rev-vdW-DF2 run on Ti2Mo2Ru in I4/mmm, (110) surface, 6.5 Å film finished: E_vac − EF = 4.72 eV
PBEsol run on MnMoV₂(110) surface in Fm3̄m, no. 225, 6.2 Å film finished: E_vac − EF = 4.83 eV
rev-vdW-DF2 run on Hf₂NbS₈Sn in P2/m, no. 10, isolated sheet, 1 layer finished: E_vac − EF = 5.82 eV
PBEsol run on K2PdS2, (100) film, about 9 Å thick, with Na for the outermost K finished: E_vac − EF = 3.43 eV
PBEsol run on La₃P₂Pt₃, (001)-oriented slab, about 8 Å thick (on the ordered crystal's own axes) finished: E_vac − EF = 3.88 eV
r2SCAN+SOC run on BaPdGe in P213, (110) surface, 14.3 Å film finished: E_vac − EF = 2.29 eV
HSE06 run on CuNiSc(110) surface in I4mm, no. 107, 4.5 Å film finished: E_vac − EF = 3.09 eV
r2SCAN run on C₃Hf₂Nb(101̄0) surface in P3̄m1, no. 164, 8.4 Å film finished: E_vac − EF = 3.74 eV